Simulation summary

| formula | symmetry | case | functional | calculated minimum direct band gap [eV] |
|---|---|---|---|---|
| Sc2Ge2Te5 | P-3m1 | - | GW (G₀W₀@PBE) | 1.129 |
| trigonal Sc$_{2}$Ge$_{2}$Se$_{2}$S$_{3}$ | No. 156 | -1% biaxial strain in the (0001) plane | PBEsol0 | 1.997 |
| trigonal Rb$_{2}$BaMgP$_{2}$O$_{8}$ | No. 164 | - | LDA | 5.372 |
| tetragonal BeTeO$_{4}$ | No. 82 | - | PBEsol | 2.921 |